1. V_Ga near the Al2O3/In0.5Ga0.5As(001) interface with As termination, interface 1 (Al2O3 on the upper As-terminated (001) face of In0.5Ga0.5As), 5.4 Å into In0.5Ga0.5As, bonded to 4 As: TASK (remark: one site in one model; a metastable level in HSE06; not converged with the cell's size; the same calculation in HSE06 missed its lab check) thermodynamic charge-state transition energy (-1/-2) from the valence band top of In0.5Ga0.5As 0.28 eV